DFT results

clean (110) surface of molybdenum, surface Mo atom (bonded to 10 Mo, and to C of the adsorbate; level with the adsorbate-free surface's top heavy atom; one of 2 alike) beside intact adsorbed thiophene, coverage 0.89 × 10¹⁴ cm⁻²
functional: r2SCAN on r2SCAN+rVV10 geometries
remark: at best metastable, as a reacted form is lower
Bader charge of Mo (ground state): 0.12 e
Bader charge of Mo (with the core hole, counting its charge): -0.32 e
range of the initial-state Mo 3d5/2 shifts over the like atoms (highest less lowest): 0.05 eV